| crystal | symmetry | case | theory | remark | E_vac − E_F [eV] |
|---|---|---|---|---|---|
| orthorhombic TiAl2(010) | Pmmn | 9.4 Å film | WC | - | 4.02 |
| tetragonal SrLa2Sn2(100) | P4/mbm | 9.0 Å film | r²SCAN+SOC | - | 2.65 |
| Hf2Co2Au | P4/mbm | (100) surface, 10.4 Å film | r2SCAN | - | 3.84 |
| In2PbF4 | - | neutral point defect Pb_In in a sheet, 28-atom cell | HISS | doubtful | 2.71 |
| orthorhombic SrAuIn(100) | Pnma | 15.3 Å film | r2SCAN | - | 3.78 |
| rhombohedral Sn4SbP2(10-11) | R-3m | 10.5 Å film | TASK | - | 4.43 |
| tetragonal Zr3Fe2Ir(110) | P4/mmm | 4.5 Å film | PBEsol | - | 3.77 |
| tetragonal ScRu2Ga2(100) | P4/mbm | 10.6 Å film | r²SCAN+SOC | - | 4.51 |
| cubic CaLaAuZn(110) | F-43m | 7.7 Å film | HSE06 | - | 2.90 |
| HfIn2 | - | film with its surfaces parallel to the (010) planes, about 14 Å thick, with Al for the outermost In | r2SCAN | - | 4.01 |
| hexagonal Pt5Al(10-10) | P-62m | 16.6 Å film | HSE06 | - | 5.25 |
| Ru3CoNi2 | Cm | (010) surface, 6.5 Å film | r2SCAN | doubtful | 4.47 |
| hexagonal BaIrO3(10-10) | P63mc | 9.9 Å film | PBEsol | - | 2.85 |
| orthorhombic GdRhSi(110) | Pnma | 7.3 Å film | optPBE-vdW | - | 3.74 |
| tetragonal Ta2S | P4/nmm | two-dimensional crystal, 1 layer | LDA | doubtful | 4.08 |
| tetragonal WIr5Al4(110) | P4/mmm | 8.2 Å film | HSE06 | - | 5.05 |
| arsenopyrite-type FeAsSe(010) | - | 11.6 Å film | LDA | - | 4.73 |
| tetragonal Hf2Zr2NbN5(110) | I4mm | 6.7 Å film | HSE03 | - | 2.14 |
| monoclinic Ca2Pd2Au3(100) | C2/m | 13.4 Å film | r2SCAN | - | 3.35 |
| marcasite-type NiSe2(100) | Pnnm | 9.7 Å film | r²SCAN+rVV10 | - | 5.18 |
| CrIr5 | Amm2 | (110) surface, 6.9 Å film | PBEsol | - | 5.14 |
| tetragonal ScPd7Ga2(100) | I4/mmm | 8.0 Å film | PBEsol | - | 4.55 |
| ScNiCu | Cmcm | (100) surface, 7.9 Å film | PBEsol | - | 4.10 |
| monoclinic Au2Ga5(001) | C2/c | 12.3 Å film | PBEsol | - | 4.36 |